Simulation summary

Crystal; Space group; Case; Method; Remark; Largest spin moment on one atom [μB]
Li5TaO5; C2/m; neutral Ta interstitial, 33-atom cell; r²SCAN; -; 0.197
Ba2ZnMoO6; Fm-3m; N substituting for O, 1 in 24; r2SCAN+D3(BJ); -; 0.283
LiFeF₄; #65; -; PBE+U; not the ground state; 4.262
MnNiO2; P4/mmm; (110) surface, 4.4 Å film; LDA; not the ground state; 4.238